Computed values

- a-InGaZnO4 obtained at a quenching rate of 3 K ps⁻¹, O atom (bonded to 1 In, 1 Ga and 1 Zn; 2.96 Å from the defect) at an O vacancy holding two H (charge +2; as one H on metal and a hydroxyl; the missing O was bonded to 1 In, 1 Ga and 1 Zn; nearest metals In at 2.0 Å, Ga at 2.0 Å, Zn at 2.5 Å, Zn at 2.9 Å and Ga at 2.9 Å): r2SCAN (remark: not checked against measurements; a learned potential made the glass; without the cell's charged background, about 0.2 eV higher per unit of positive charge; with the core hole its sign may differ) O 1s BE shift (initial state only) vs. mean O BE of the defect-free film 0.25 eV, initial-state contribution to the O 1s binding energy shift, referenced to the same atom with no defect present -0.03 eV